{"compound": "intermetallic Ru₂GaAl", "space_group": "#225", "method": "MGGAC", "near-Fermi-level density of states (DOS, window half-width ≈ 0.2 eV) [states/eV per atom]": 0.792, "average vF [10⁵ m/s]": 5.182}
{"compound": "intermetallic Ta₂W₂Mo", "space_group": "#107", "method": "AM05", "near-Fermi-level density of states (DOS, window half-width ≈ 0.2 eV) [states/eV per atom]": 0.509}